According to HSE06 on r²SCAN+rVV10 geometries, non-polar orthorhombic (Pbcn) Hf0.5Zr0.5O2 with Sr on 3.12% of the cation sites and Ta on 6.25% of the cation sites (stress-free, one quasi-random Zr15Hf14Ta2SrO64 cell) (remark: not checked against measurements) has a highest filled level relative to the polar Pca21 phase's (aligned at the anions) of -0.27 eV and a lowest empty level relative to the polar Pca21 phase's (aligned at the anions) of 0.26 eV.

At the HSE06 on r²SCAN+rVV10 geometries level, Al-V co-doped Pbcn HfO<sub>2</sub> (6.25 cat.% Al, 6.25 cat.% V) (unstressed, disorder represented by a single Hf<sub>28</sub>Al<sub>2</sub>V<sub>2</sub>O<sub>64</sub> quasirandom cell) (remark: not checked against measurements) shows a highest filled level relative to the polar Pca21 phase's (aligned at the anions) of -0.18 eV and a lowest empty level relative to the polar Pca21 phase's (aligned at the anions) of -0.03 eV.

According to HSE06 on r²SCAN+rVV10 geometries, HfO<sub>2</sub>:Si,Ce (6.25 and 6.25 cat%, respectively) in the monoclinic P21/c phase (unstressed, disorder represented by a single Hf<sub>28</sub>Si<sub>2</sub>Ce<sub>2</sub>O<sub>64</sub> quasirandom cell) (remark: not checked against measurements) has a highest filled level relative to the polar Pca21 phase's (aligned at the anions) of -0.02 eV and a lowest empty level relative to the polar Pca21 phase's (aligned at the anions) of -0.15 eV.

According to HSE06 on r²SCAN+rVV10 geometries, antipolar orthorhombic (Pbca) Hf0.5Zr0.5O2 with Ho on 12.5% of the cation sites and compensating vacancies on 3.12% of the O sites (stress-free, one quasi-random Hf14Zr14Ho4O62 cell) (remark: not checked against measurements; 4f levels left out) has a highest filled level relative to the polar Pca21 phase's (aligned at the anions) of -0.07 eV and a lowest empty level relative to the polar Pca21 phase's (aligned at the anions) of -0.07 eV.

At the HSE06 on r²SCAN+rVV10 geometries level, ZrO<sub>2</sub> in the tetragonal P42/nmc phase with 9.38% lanthanum and 9.38% vanadium substitution on the cation sublattice (unstressed, disorder represented by a single Zr<sub>26</sub>La<sub>3</sub>V<sub>3</sub>O<sub>64</sub> quasirandom cell) (remark: not checked against measurements; the polar phase is strongly distorted; the tetragonal cell is distorted, and is tetragonal only on average) shows a highest filled level relative to the polar Pca21 phase's (aligned at the anions) of 0.03 eV and a lowest empty level relative to the polar Pca21 phase's (aligned at the anions) of 0.23 eV.

According to HSE06 on r²SCAN+rVV10 geometries, Hf<sub>0.5</sub>Zr<sub>0.5</sub>O<sub>2</sub> in the tetragonal P42/nmc phase with 6.25% aluminum and 6.25% phosphorus substitution on the cation sublattice (unstressed, disorder represented by a single Hf<sub>14</sub>Zr<sub>14</sub>Al<sub>2</sub>P<sub>2</sub>O<sub>64</sub> quasirandom cell) (remark: not checked against measurements; the tetragonal cell is distorted, and is tetragonal only on average) has a highest filled level relative to the polar Pca21 phase's (aligned at the anions) of -0.20 eV and a lowest empty level relative to the polar Pca21 phase's (aligned at the anions) of 0.15 eV.